Simulation summary

When trigonal SnPt4S7Se3 (#156) is calculated with HSE06+D3(BJ), the calculated band gap is 0.35 eV.
When Al4SnSiTe2 (I-4) is calculated with LDA, the calculated band gap is 0.98 eV.
We ran HSE06+D3 on HfTiSnS6 (R-3) (+2.25% uniaxial strain along [11-20], other dimensions held) and found that its calculated band gap is 1.01 eV.
We ran r²SCAN on monoclinic Ir2Sn2SeS (#7) (+2.4% biaxial strain in the (010) plane, other dimensions held) and found that its calculated band gap is 0.54 eV.
We ran r2SCAN+SOC on RhGa2Al6 (P-62m) and found that its calculated band gap is 0.00 eV.
We ran HSE06 on monoclinic Cd3Hg3Se2Te4 (#8) and found that its calculated band gap is 0.62 eV.
When tetragonal Co4MgIn3 (#123) is calculated with LDA, the calculated band gap is 0.00 eV.
We ran PBEsol on orthorhombic Ca2ZnAsSb (#36) and found that its calculated band gap is 0.29 eV.